DFT results

formula	symmetry	functional	magnetic moment per atom [μB/atom]
AlB2-type chromium diboride	P6/mmm	DFT-r2SCAN	0.00
Ag$_{2}$CdGeTe$_{4}$	I$\bar{4}$	DFT-HSE06	0.00
Hf2CuAs	P21/m	DFT-r2SCAN	0.00
Ag$_{5}$InSn	C2/c	DFT-r2SCAN	0.00
NbWO5	C2/c	HSEsol	0.14
Nb$_{5}$Re	Cmmm	DFT-r2SCAN	0.00
C$_{4}$N$_{5}$S$_{3}$	P$\bar{1}$	r2SCAN+rVV10	0.00
ThCu$_{2}$As$_{2}$	Pnma	DFT-r2SCAN	0.00